Calculated properties

NpB₁₂H₁₂ in P1, triclinic
functional: r2SCAN
E_form: -0.29 eV atom⁻¹

LaZnSbO in P4/nmm, tetragonal
functional: r2SCAN
E_form: -1.95 eV atom⁻¹

RuIrF6 in R-3
functional: r2SCAN
E_form: -1.70 eV atom⁻¹

Cu2Co3O8 in P-1
functional: r²SCAN+U
E_form: -0.84 eV atom⁻¹

Rb4Au2SbP in Amm2
functional: r²SCAN+rVV10
E_form: -0.56 eV atom⁻¹

La₂Zn₂I in R3̄m, rhombohedral
functional: r²SCAN+rVV10
E_form: -0.80 eV atom⁻¹

MgHfZnGa in Pmmm, orthorhombic
functional: r2SCAN
E_form: -0.31 eV atom⁻¹

Cs₆VF₁₂ in R3̄, rhombohedral
functional: r2SCAN
E_form: -2.78 eV atom⁻¹

La₄Ge₂Bi in I4̄2d, tetragonal
functional: r2SCAN
E_form: -1.01 eV atom⁻¹

LiSr2Pt4Si3 in P-4m2
functional: r2SCAN
E_form: -0.97 eV atom⁻¹

YAgAs2 in P4/nmm
functional: r2SCAN
E_form: -0.86 eV atom⁻¹

KLiBi2F8 in P-1
functional: r2SCAN
E_form: -2.73 eV atom⁻¹

C₉H₆Cu₃O₉ in P2₁/m, monoclinic
functional: r²SCAN+rVV10
E_form: -0.66 eV atom⁻¹

Cs₃CaGe₂Cl₉ in P3̄m1, trigonal
functional: r²SCAN+rVV10
E_form: -1.94 eV atom⁻¹

ScMnCu4Ga2 in P4/mmm
functional: r2SCAN
E_form: -0.25 eV atom⁻¹

ordered Sr₁.₅Ca₃.₅Au₂ in C2/m, monoclinic
functional: r2SCAN
E_form: -0.49 eV atom⁻¹

KOsONCl₅ in P2₁/m, monoclinic
functional: r²SCAN+rVV10
E_form: -1.03 eV atom⁻¹

ordered BaGe₂.₅Si₁.₅O₉ in P6̄, hexagonal
functional: r2SCAN
E_form: -2.47 eV atom⁻¹

Au2VBr6 in C2/c
functional: r²SCAN+U+rVV10
E_form: -0.45 eV atom⁻¹

Ba(VO)₂(AsO₄)₂ in Cc, monoclinic
functional: r²SCAN+U
E_form: -2.20 eV atom⁻¹

NbPd₁₄Ag in P4/mmm, tetragonal
functional: r2SCAN
E_form: -0.15 eV atom⁻¹

Ba₃Cu₄Al₂ in C2/m, monoclinic
functional: r2SCAN
E_form: -0.15 eV atom⁻¹

Sc3ZnO in C2/m
functional: r2SCAN
E_form: -1.41 eV atom⁻¹

Mg₆Zn₅Al in Cmmm, orthorhombic
functional: r2SCAN
E_form: -0.04 eV atom⁻¹